Q: What does PBEsol give for NaMo2O4 (I4_1/amd)?
A: The formation energy per atom is -1.69 eV per atom.

Task: estimate the r²SCAN result for CdMn2Te3 (P3m1) (remark: doubtful: it includes the strain energy of another functional's geometry).
Answer: formation energy per atom -0.49 eV per atom